{"formula": "LaCr2Al20", "sg": "No. 227", "case": "(110)-oriented surface, terminated by half a plane of CrAl over 2 Al", "xc": "r2SCAN meta-GGA", "outward displacement of the outermost Al atoms relative to the slab centre [angstrom]": -0.28, "outward displacement of the outermost Cr atoms relative to the slab centre [angstrom]": 0.01}
{"formula": "MgCr2O4", "sg": "Fd-3m", "case": "(110) surface, ending in half a plane of O over half a plane of Cr, half a plane of O and MgCrO2", "xc": "r2SCAN+U", "outward displacement of the outermost O atoms relative to the slab centre [angstrom]": -0.04}
{"formula": "Ta3B4", "sg": "Immm", "case": "(001) surface, ending in Ta over B", "xc": "r2SCAN meta-GGA", "outward displacement of the outermost Ta atoms relative to the slab centre [angstrom]": -0.05}
{"formula": "Tm(SeO3)Cl", "sg": "No. 62", "case": "(001)-oriented surface, terminated by Cl over O", "xc": "r2SCAN meta-GGA", "outward displacement of the outermost Cl atoms relative to the slab centre [angstrom]": 0.39}
{"formula": "Ag2HfTe3", "sg": "No. 12", "case": "(20-1)-oriented surface, terminated by Te over Te and HfTe", "xc": "r2SCAN+rVV10", "outward displacement of the outermost Te atoms relative to the slab centre [angstrom]": -0.04}
{"formula": "LaAu2", "sg": "No. 191", "case": "(0001)-oriented surface, terminated by half a plane of Au over La", "xc": "r2SCAN meta-GGA", "outward displacement of the outermost Au atoms relative to the slab centre [angstrom]": -0.28}
{"formula": "C6H15NO8", "sg": "P21", "case": "(001) surface, ending in H (out of CH) over H, N, half a plane of H, half a plane of H, H, C, C (out of CH) and H2O", "xc": "r2SCAN+rVV10", "outward displacement of the outermost H atoms relative to the slab centre [angstrom]": -0.13}
{"formula": "Nb3Rh", "sg": "Pm-3n", "case": "(111) surface, ending in half a plane of Rh over 3 Nb", "xc": "r2SCAN meta-GGA", "outward displacement of the outermost Rh atoms relative to the slab centre [angstrom]": -0.42}
{"formula": "Cu2GeTeS2", "sg": "No. 44", "case": "(010)-oriented surface, terminated by Cu over S", "xc": "r2SCAN meta-GGA", "outward displacement of the outermost Cu atoms relative to the slab centre [angstrom]": -0.48}
{"formula": "gadolinium ruthenate (Gd2Ru2O7)", "sg": "No. 227", "case": "(110)-oriented surface, terminated by half a plane of GdRu over 2 O", "xc": "r2SCAN meta-GGA", "outward displacement of the outermost Gd atoms relative to the slab centre [angstrom]": -0.17, "outward displacement of the outermost Ru atoms relative to the slab centre [angstrom]": -0.47}
{"formula": "NiAs-type CuSn", "sg": "P63/mmc", "case": "(10-11) surface, ending in half a plane of Cu over Sn", "xc": "r2SCAN meta-GGA", "outward displacement of the outermost Cu atoms relative to the slab centre [angstrom]": -0.54}
{"formula": "Zr2SbP", "sg": "P63/mmc", "case": "(10-10) surface, ending in Sb (out of Zr2Sb) over 2 Zr (out of Zr2Sb) and 2 P", "xc": "r2SCAN meta-GGA", "outward displacement of the outermost Sb atoms relative to the slab centre [angstrom]": 0.10}
{"formula": "antifluorite dimagnesium carbide", "case": "(111)-oriented surface, terminated by Mg over C", "xc": "r2SCAN meta-GGA", "outward displacement of the outermost Mg atoms relative to the slab centre [angstrom]": 0.01}
{"formula": "AgCuIn2S4", "sg": "No. 121", "case": "(102)-oriented surface, terminated by S over AgCuIn2S2", "xc": "r2SCAN meta-GGA", "outward displacement of the outermost S atoms relative to the slab centre [angstrom]": -0.03}
{"formula": "HgCdSe2", "sg": "No. 122", "case": "(110)-oriented surface, terminated by HgCdSe2 over HgCdSe2", "xc": "r2SCAN+rVV10", "outward displacement of the outermost Se atoms relative to the slab centre [angstrom]": 0.22, "outward displacement of the outermost Cd atoms relative to the slab centre [angstrom]": -0.57, "outward displacement of the outermost Hg atoms relative to the slab centre [angstrom]": -0.56}
{"formula": "strontium germanate (SrGeO3)", "sg": "No. 221", "case": "(100)-oriented surface, terminated by half a plane of SrO over GeO2", "xc": "r2SCAN meta-GGA", "outward displacement of the outermost Sr atoms relative to the slab centre [angstrom]": 0.05, "outward displacement of the outermost O atoms relative to the slab centre [angstrom]": -0.21}